BEEF-vdW on rev-vdW-DF2 geometries run on Mo(110) (clean surface), ordered monolayer of the alcohol C12H26O (R-OH → RO* + ½ H2, R = dodecyl), 2-molecule cell, 4.09 molecules/nm² (remark: this kind of calculation missed its lab check; such changes were mostly too negative) finished: work function change upon coating = -1.88 eV
r2SCAN+rVV10 run on S-covered RuAl(110) at a coverage of 16.0 S atoms/nm², starting from the clean surface, removal of one surface atom as Ru(g), surface area of 1.00 nm² per cell (remark: not checked against measurements; a rebuilt layer, which a real surface needn't reach; an upper bound; r2SCAN+rVV10's magnetism here may be an artefact) finished: ΔE_removal at the most favorable site found, with any ligands drawn from the surface = 7.49 eV
transition-state theory on r2SCAN+rVV10 run on bare (0001) face of ruthenium, reaction [C2H3O2]* + Ru(tmm)(CO)3 → [C2H3O2]Ru(tmm)(CO)2* + CO (Ru(tmm)(CO)3 = tricarbonyl(trimethylenemethane)ruthenium) at a full inhibitor layer of acetic acid (bound by AcOH → C2H3O2* + ½ H2; 7.6 per nm²), 1.57 nm² slab cell, gas phase at 10 Pa (remark: not checked against measurements; with estimated vibrations) finished: −k_B d ln k_des/d(1/T) of the gaseous product at 250 °C = 0.17 eV, log10(ν_des / s⁻¹) of the gaseous product at 250 °C = 14.6, log10 of the rate coefficient for desorption of the gaseous product in s⁻¹ at 250 °C = 13.0
r2SCAN+rVV10//rev-vdW-DF2 run on CH3CNC* → CH3C* + CN* on Ni-terminated δ-Ni2Si(100) (b < a < c) (remark: the same calculation in rev-vdW-DF2 missed its lab check) finished: activation barrier relative to the adsorbed reactant = 0.72 eV
scalar-relativistic r2SCAN run on isolated neutral B–Tl atom pair, for the lowest state found, signed by the polarity of the thallium end finished: net electric dipole at a pair distance of 0.5 Å = 0.00 D, net electric dipole at a pair distance of 0.6 Å = -2.73 D, net electric dipole at a pair distance of 0.7 Å = -1.30 D, net electric dipole at a pair distance of 0.8 Å = -0.62 D, net electric dipole at a pair distance of 0.9 Å = -0.06 D, net electric dipole at a pair distance of 1 Å = 0.45 D
ωB97X-D3(BJ) run on gas-phase conversion of SiCl4 to SiCl3OOH via protonolysis by H2O2 with release of HCl finished: entropy change of the reaction at 298 K and 1 bar = 4.0 J/(mol K), ΔZPE_rxn = -9.1 kJ mol⁻¹
DFT-r2SCAN run on tetragonal WSi2 (space group I4/mmm), magnesium substituting for tungsten (remark: not checked against measurements; may not be converged with the cell's size) finished: defect formation energy of dissolved Mg, chemical potentials fixed by bulk Mg and bulk W = 3.13 eV
dielectric-dependent range-separated hybrid r2SCAN run on a vacancy of Se beside a vacancy of Se in the same plane in free-standing monolayer 1T-HfSe2 (remark: a shallow level, mostly set by the cell's size; depends on the cell's size; an unsure charge correction; such values missed their lab check) finished: (2+/1+) defect level above the top of the valence band = 1.20 eV, (2+/1+) defect level below the bottom of the conduction band = 0.85 eV, ε(+2/+1) − E_vac = -5.29 eV
binary-encounter-Bethe (BEB) theory on Hartree-Fock orbitals with an ωB97M-V threshold run on gaseous Rh(CO)(PH3), name: carbonyl(phosphine)rhodium (remark: not checked against measurements; Hartree-Fock's electronic state may differ from DFT's) finished: k_ion (Maxwellian electrons, k_BT = 2 eV) = 6.9e-16 m³/s, k_ion (Maxwellian electrons, k_BT = 3 eV) = 4.1e-15 m³/s, k_ion (Maxwellian electrons, k_BT = 5 eV) = 2.2e-14 m³/s, k_ion (Maxwellian electrons, k_BT = 10 eV) = 9.8e-14 m³/s
r2SCAN+rVV10 on rescaled r2SCAN geometries run on W2C (space group P-31m), interstitial H, under 1 bar of H2, if no compound forms (remark: not checked against measurements) finished: base-10 logarithm of the solid solubility of hydrogen at 100 °C in atoms per matrix atom = -10.5, base-10 logarithm of the solid solubility of hydrogen at 400 °C in atoms per matrix atom = -7.2, base-10 logarithm of the solid solubility of hydrogen at 800 °C in atoms per matrix atom = -5.7
PBEsol ΔSCF on r2SCAN+rVV10 geometries run on (2×2) phase of fcc-site O on Ir(111) at 1/4 ML coverage, surface Ir atom (bonded to O and 9 Ir, and to Zr of the adsorbate; 1.2 Å below the adsorbate-free surface's top heavy atom) beside intact adsorbed ZrCl4, coverage = 0.98/nm2 (remark: its lab check passed, but had no case like this) finished: Ir 4f7/2 BE (vs. E_F, one-point calibration to experiment) = 60.66 eV, iridium 4f7/2 core-electron binding energy shift (ΔCEBE) from the same level in the substrate = -0.15 eV
DFT-HSE06 run on rhombohedral Rh3Te8 (space group R-3), after r2SCAN structural relaxation (remark: without dispersion, so weakly bound layers or chains may lie too far apart) finished: resistivity–mean free path product for transport along a, constant-λ approximation = 30.6 ×10⁻¹⁶ Ω m², (ρ₀λ)_c, constant mean free path = 101 ×10⁻¹⁶ Ω m², resistivity × mean free path (constant MFP, based on direction-averaged conductivity) = 39.8 ×10⁻¹⁶ Ω m²